Simulation summary

r²SCAN+rVV10 predicts that TlSn2Cl6 (space group C2/m) has a ħω_p of 2.76 eV, a r.m.s. Fermi speed of 8.01 ×10⁵ m/s, a ρ_0 × λ of 51.4 ×10⁻¹⁶ Ω m², a minimum plasma frequency of 0.10 eV, a highest plasma frequency ω_p in any direction of 4.78 eV and a resistivity–mean free path product along the best axis of 17.2 ×10⁻¹⁶ Ω m².
r2SCAN meta-GGA gives La8RhGe5 (space group I-4) a ħω_p of 0.87 eV, a r.m.s. Fermi speed of 1.43 ×10⁵ m/s, a ρ_0 × λ of 104 ×10⁻¹⁶ Ω m², a minimum plasma frequency of 0.56 eV, a highest plasma frequency ω_p in any direction of 1.28 eV and a resistivity–mean free path product along the best axis of 54.9 ×10⁻¹⁶ Ω m².
r2SCAN meta-GGA gives MnAu5 (space group P-62m) a ħω_p of 5.89 eV, a r.m.s. Fermi speed of 8.60 ×10⁵ m/s, a ρ_0 × λ of 12.8 ×10⁻¹⁶ Ω m², a minimum plasma frequency of 5.49 eV, a highest plasma frequency ω_p in any direction of 6.62 eV and a resistivity–mean free path product along the best axis of 10.7 ×10⁻¹⁶ Ω m².
r2SCAN meta-GGA gives Sr2Pd3AuZn4 (space group P-4m2) a ħω_p of 4.28 eV, a r.m.s. Fermi speed of 6.31 ×10⁵ m/s, a ρ_0 × λ of 18.4 ×10⁻¹⁶ Ω m², a minimum plasma frequency of 2.75 eV, a highest plasma frequency ω_p in any direction of 4.86 eV and a resistivity–mean free path product along the best axis of 14.9 ×10⁻¹⁶ Ω m².
r2SCAN meta-GGA gives Ra2MnZn2As2O2 (space group I4/mmm) a ħω_p of 1.70 eV, a r.m.s. Fermi speed of 6.87 ×10⁵ m/s, a ρ_0 × λ of 119 ×10⁻¹⁶ Ω m², a minimum plasma frequency of 0.15 eV, a highest plasma frequency ω_p in any direction of 2.08 eV and a resistivity–mean free path product along the best axis of 79.5 ×10⁻¹⁶ Ω m².
r2SCAN meta-GGA gives Ca3Mg9Ag2 (space group Immm) a ħω_p of 5.07 eV, a r.m.s. Fermi speed of 6.76 ×10⁵ m/s, a ρ_0 × λ of 13.9 ×10⁻¹⁶ Ω m², a minimum plasma frequency of 4.83 eV, a highest plasma frequency ω_p in any direction of 5.30 eV and a resistivity–mean free path product along the best axis of 13.3 ×10⁻¹⁶ Ω m².
r2SCAN meta-GGA gives Ca3Au4Ge4 (space group Immm) a ħω_p of 4.36 eV, a r.m.s. Fermi speed of 6.00 ×10⁵ m/s, a ρ_0 × λ of 16.6 ×10⁻¹⁶ Ω m², a minimum plasma frequency of 4.06 eV, a highest plasma frequency ω_p in any direction of 4.77 eV and a resistivity–mean free path product along the best axis of 14.9 ×10⁻¹⁶ Ω m².
r2SCAN meta-GGA predicts that CaAgAu (space group Pnma) has a ħω_p of 4.24 eV, a r.m.s. Fermi speed of 6.43 ×10⁵ m/s, a ρ_0 × λ of 18.9 ×10⁻¹⁶ Ω m², a minimum plasma frequency of 4.15 eV, a highest plasma frequency ω_p in any direction of 4.39 eV and a resistivity–mean free path product along the best axis of 18.5 ×10⁻¹⁶ Ω m².
r2SCAN meta-GGA predicts that Sc2IrAl8 (space group P4/mmm) has a ħω_p of 4.50 eV, a r.m.s. Fermi speed of 6.63 ×10⁵ m/s, a ρ_0 × λ of 17.8 ×10⁻¹⁶ Ω m², a minimum plasma frequency of 3.36 eV, a highest plasma frequency ω_p in any direction of 4.97 eV and a resistivity–mean free path product along the best axis of 15.3 ×10⁻¹⁶ Ω m².
r2SCAN meta-GGA predicts that CoZnSb (space group F-43m) has a ħω_p of 6.18 eV, a r.m.s. Fermi speed of 5.96 ×10⁵ m/s and a ρ_0 × λ of 7.83 ×10⁻¹⁶ Ω m².
r2SCAN meta-GGA gives Sc2Ni3 (space group Immm) a ħω_p of 3.71 eV, a r.m.s. Fermi speed of 2.64 ×10⁵ m/s, a ρ_0 × λ of 10.5 ×10⁻¹⁶ Ω m², a minimum plasma frequency of 2.95 eV, a highest plasma frequency ω_p in any direction of 4.24 eV and a resistivity–mean free path product along the best axis of 7.81 ×10⁻¹⁶ Ω m².
r2SCAN meta-GGA gives La4CoIr (space group Cmmm) a ħω_p of 2.78 eV, a r.m.s. Fermi speed of 3.54 ×10⁵ m/s, a ρ_0 × λ of 23.7 ×10⁻¹⁶ Ω m², a minimum plasma frequency of 2.50 eV, a highest plasma frequency ω_p in any direction of 2.93 eV and a resistivity–mean free path product along the best axis of 21.0 ×10⁻¹⁶ Ω m².